Simulation summary

Cu1 Sb1 Zn1 (Cmcm), fixed CuZnBi cell
functional: optPBE-vdW
density of states within about 0.2 eV of the Fermi level: 0.320 states/eV per atom

Cd2 Mg2 Se5 Zn1 (I4̄m2)
functional: PBEsol
volume: 26.1 Å³/atom

MgZn2Hg2Te5 (Imm2)
functional: MACE-MPA-0 (machine-learned potential)
formation energy: -0.44 eV/atom

HfNb3Sn2 (Amm2)
functional: r2SCAN
volume: 19.7 Å³/atom

O6 Sn1 Sr2 Ti1 (I4/m)
functional: HSE06
formation energy: -2.77 eV/atom

Cu1 F1 Mg1 Te1 (P4/nmm)
functional: PET-MAD-S 1.6 (machine-learned potential)
shear modulus (Hill average): 14.63 GPa
Young's modulus (Hill average): 41.06 GPa
elastic constant C11: 126.3 GPa
elastic constant C12: 43.51 GPa
elastic constant C13: 41.86 GPa
elastic constant C33: 131.8 GPa

Ge5 Si1 (I4̄m2), +1.6% (001) biaxial strain
functional: r2SCAN
theoretical band gap: 0.46 eV

Ga7 N3 P2 Sb2 (R3m)
functional: HSE06
theoretical band gap: 0.00 eV